We ran PET-MAD-S 1.6 (machine-learned potential) on tetragonal Ti3Nb2Au (P4/mmm) and found that its elastic stiffness coefficient c44 is 45.11 GPa and its Poisson's ratio from the Hill-averaged bulk and shear moduli is 0.396.

We ran PET-OMat-S (machine-learned potential) on tetragonal CaScSb (P4/nmm) and found that its elastic stiffness coefficient c44 is 28.26 GPa, its Poisson's ratio from the Hill-averaged bulk and shear moduli is 0.239, its polycrystalline longitudinal elastic wave velocity v_l is 4.464 km/s, its transverse wave speed c_T in a polycrystalline solid is 2.615 km/s and its elastic-constant Debye temperature T_D is 285.5 K.

We ran LDA on CaLaAgCu (F-43m) and found that its elastic stiffness coefficient c44 is 26.82 GPa, its Poisson's ratio from the Hill-averaged bulk and shear moduli is 0.328, its polycrystalline longitudinal elastic wave velocity v_l is 3.800 km/s, its transverse wave speed c_T in a polycrystalline solid is 1.924 km/s and its elastic-constant Debye temperature T_D is 226.2 K.

We ran PET-OMat-S (machine-learned potential) on tetragonal TiSi3C4 (P-4m2) and found that its elastic stiffness coefficient c44 is 54.64 GPa, its Poisson's ratio from the Hill-averaged bulk and shear moduli is 0.305, its polycrystalline longitudinal elastic wave velocity v_l is 9.505 km/s, its transverse wave speed c_T in a polycrystalline solid is 5.037 km/s and its elastic-constant Debye temperature T_D is 749.3 K.

We ran PET-MAD-S 1.6 (machine-learned potential) on InAlBi2 (I-42d) and found that its elastic stiffness coefficient c44 is 28.76 GPa, its Poisson's ratio from the Hill-averaged bulk and shear moduli is 0.276, its polycrystalline longitudinal elastic wave velocity v_l is 3.254 km/s, its transverse wave speed c_T in a polycrystalline solid is 1.809 km/s and its elastic-constant Debye temperature T_D is 183.1 K.

We ran SevenNet-0 (machine-learned potential) on tetragonal Mo5CuAl2 (P-4m2) and found that its elastic stiffness coefficient c44 is 51.59 GPa, its Poisson's ratio from the Hill-averaged bulk and shear moduli is 0.341, its polycrystalline longitudinal elastic wave velocity v_l is 6.002 km/s, its transverse wave speed c_T in a polycrystalline solid is 2.946 km/s and its elastic-constant Debye temperature T_D is 398.3 K.

When WIrTiAl (F-43m) is calculated with HSE06, the elastic stiffness coefficient c44 is 123.1 GPa, the maximum site-projected spin moment is 1.397 Bohr magnetons, the Poisson's ratio from the Hill-averaged bulk and shear moduli is 0.301, the polycrystalline longitudinal elastic wave velocity v_l is 5.388 km/s, the transverse wave speed c_T in a polycrystalline solid is 2.875 km/s and the elastic-constant Debye temperature T_D is 388.2 K.

We ran PET-OMAD-S (machine-learned potential) on tetragonal ScHfCuZn (P4mm) and found that its elastic stiffness coefficient c44 is 61.69 GPa, its Poisson's ratio from the Hill-averaged bulk and shear moduli is 0.319, its polycrystalline longitudinal elastic wave velocity v_l is 4.230 km/s, its transverse wave speed c_T in a polycrystalline solid is 2.183 km/s and its elastic-constant Debye temperature T_D is 282.6 K.